Calculated properties

We ran hybrid DFT (HSE06) on platinum aluminum silicide (PtAlSi) (P4/nmm, #129) (on the lattice of PtGaSi) and found that its electronic DOS in a window of about ±0.2 eV centered on the Fermi energy is 0.268 states/eV per atom.